Computed values

arsenic(V) sulfide (As₂S₅) (space group C2/c)
functional: r2SCAN+rVV10
elastic shear modulus: 6.8 GPa
E-modulus: 17.7 GPa
ν: 0.31
calculated density: 2.92 g/cm³
bulk modulus (K): 12.9 GPa
AU: 9.6

Na3Tl3PuI8 (space group R-3m)
functional: r2SCAN+U
magnitude of the Pu spin magnetic moment with spin-orbit coupling: 5.50 Bohr magnetons
net μ_spin (SOC): 5.85 μB per formula unit

Eu₂B₅O₉(OH)·H₂O (space group P1)
functional: r²SCAN
electron occupation of the 5d subshell per europium atom: 0.7
Eu 5d-band center vs. VBM (occupied states): -7.11 eV
electron occupation of the 4f subshell per europium atom: 7.0
Eu 4f-band center vs. VBM (occupied states): -0.09 eV
electron occupation of the 1s subshell per hydrogen atom: 0.3
H 1s-band center vs. VBM (occupied states): -10.63 eV

Co₃Zr₂ (space group Cmce)
functional: r²SCAN
volume: 15.3 Å³ per atom

YLa₃ (space group I4/mmm)
functional: r²SCAN
5d-projected local density of states at the Fermi level per eV per lanthanum atom: 1.42
4f-projected local density of states at the Fermi level per eV per lanthanum atom: 0.15
4d-projected local density of states at the Fermi level per eV per yttrium atom: 1.29

FrAs₄O₆Br (space group P6/mmm)
functional: r2SCAN+rVV10 shifted to the HSE06 gap
zero-frequency electronic refractive index: 1.94
clamped-ion dielectric permittivity ε(∞): 3.76
589 nm refractive index: 1.99
optical anisotropy Δn in the long-wavelength limit: 0.132
589 nm birefringence: 0.151
Vd: 25

RhWTa₆ (space group I4/mmm)
functional: r²SCAN
optical dielectric constant (real part, 633 nm): -4.6
imaginary part of the dielectric function at 633 nm: 26

Ta₂Fe₂LaSr₃O₁₂ (space group P1)
functional: HSE06
computed electronic band gap Eg with SOC included: 1.02 eV

ScZr3In (space group Cmcm)
functional: r²SCAN
Sc local moment: 0.08 Bohr magnetons

ZnGaAlTe4 (space group I-4)
functional: r2SCAN+rVV10
Vzz(Te): -27.1 ×10²¹ V/m²
η of the EFG at Te: 0.63

Fr2NaSbCl6 (space group Fm-3m)
functional: HSE06
computed Eg^dir: 4.08 eV
computed electronic band gap Eg with SOC included: 3.79 eV
computed direct band gap with SOC: 3.98 eV

HoCoSn (space group Pnma)
functional: r²SCAN
volume: 20.6 Å³ per atom

SrCu3Pd4O12 (space group Im-3)
functional: r2SCAN+U
average atomic basin volume of strontium from Bader analysis: 14.0 Å^3
average atomic basin volume of copper from Bader analysis: 9.5 Å^3
average atomic basin volume of palladium from Bader analysis: 10.8 Å^3
average atomic basin volume of oxygen from Bader analysis: 10.4 Å^3

Y₂YbTe₃ (space group P3̄m1)
functional: r2SCAN+rVV10
E_f: -1.65 eV atom⁻¹

aluminium niobate (AlNbO₄) (space group C2/m)
functional: r2SCAN shifted to the HSE06 gap
zero-frequency electronic refractive index: 1.98
clamped-ion dielectric permittivity ε(∞): 3.91
589 nm refractive index: 2.02
optical anisotropy Δn in the long-wavelength limit: 0.103
589 nm birefringence: 0.110
Vd: 33

ZnY₃C (space group Pnma)
functional: r²SCAN
electron occupation of the 4d subshell per yttrium atom: 2.1
band center ε_4d − EF of occupied Y states: -1.46 eV
electron occupation of the 3d subshell per zinc atom: 9.9
band center ε_3d − EF of occupied Zn states: -6.84 eV
electron occupation of the 2p subshell per carbon atom: 3.4
band center ε_2p − EF of occupied C states: -1.74 eV

InFeBa₂O₆ (space group Fm3̄m)
functional: r2SCAN+U
reflectance at a wavelength of 450 nm: 23 %
reflectance at a wavelength of 550 nm: 13 %
reflectance at a wavelength of 633 nm: 15 %
reflectance at a wavelength of 650 nm: 20 %

ScSr₃P₃ (space group Pnma)
functional: r2SCAN+rVV10
K0: 47 GPa

Ru₂YBC (space group Cmcm), 99Ru nuclear gamma resonance (NGR) spectrum
functional: r²SCAN
Ru isomer shift δ (vs. Ru metal): -0.04 mm/s
Ru quadrupole coupling constant: -0.28 mm/s
Vzz(Ru): -3.60 ×10²¹ V/m²
η of the EFG at Ru: 0.31

LaMgNi4 (space group F-43m)
functional: r²SCAN
Curie temperature: 74 K
mean-field ordering temperature: 89 K
Curie-Weiss temperature θCW: 89 K
spin wave (SW) bandwidth WSW: 330 meV

SnCr₂SrO₆ (space group R3)
functional: r2SCAN+U
average atomic basin volume of strontium from Bader analysis: 14.9 Å^3
average atomic basin volume of chromium from Bader analysis: 7.9 Å^3
average atomic basin volume of tin from Bader analysis: 11.0 Å^3
average atomic basin volume of oxygen from Bader analysis: 12.2 Å^3

RhRu₂V₃ (space group P4/mmm)
functional: r²SCAN
Curie temperature: 607 K
mean-field ordering temperature: 719 K
Curie-Weiss temperature θCW: 719 K
spin wave (SW) bandwidth WSW: 612 meV

Pt₃ScLa₂Si₄ (space group P4̄m2)
functional: r²SCAN
reflectance at a wavelength of 450 nm: 47 %
reflectance at a wavelength of 550 nm: 43 %
reflectance at a wavelength of 633 nm: 50 %
reflectance at a wavelength of 650 nm: 50 %

MgZr2Pd2 (space group P4/mbm)
functional: r²SCAN
ρλ along the worst axis: 22.8 ×10⁻¹⁶ Ω m²

Ta6Mo5Ga (space group Immm)
functional: r²SCAN
ρλ along the worst axis: 15.1 ×10⁻¹⁶ Ω m²

Ga₂Pt₂Y (space group I4/mmm)
functional: r²SCAN
electron occupation of the 4p subshell per gallium atom: 2.2
band center ε_4p − EF of occupied Ga states: -4.14 eV

Cu2HfIn (space group P63/mmc)
functional: r²SCAN
remark: metallic, and in good metals electrons carry most of the heat
bulk modulus divided by modulus of rigidity: 2.15
longitudinal speed of sound: 4.51 km/s
transverse speed of sound: 2.42 km/s
vm: 2.70 km/s
TD: 317 K
κ_min: 0.81 W/m·K

PuOF₂ (space group C2/c)
functional: r2SCAN+U
E_f: -3.69 eV atom⁻¹

Ti2MoSn (space group P4/mmm)
functional: r²SCAN
Vzz(Ti): -5.75 ×10²¹ V/m²
η of the EFG at Ti: 0.23
size of the Ti NMR quadrupolar coupling CQ: 34.3 MHz
highest-frequency Ti NQR line: 7.32 MHz
Vzz(Mo): -6.04 ×10²¹ V/m²
η of the EFG at Mo: 0.00

AmTh₃O₈ (space group R3̄m)
functional: r²SCAN
me*: 17.00 m_e

Y2Ir5InSi2 (space group P4/mbm)
functional: r²SCAN
ρλ along the worst axis: 72.9 ×10⁻¹⁶ Ω m²

Cm₃SiS₆Cl (space group P2₁)
functional: r²SCAN
Bader partial charge averaged over Cm sites: 1.91 e
mean Bader charge on silicon atoms: 2.71 e
mean Bader charge on sulfur atoms: -1.28 e
mean Bader charge on chlorine atoms: -0.75 e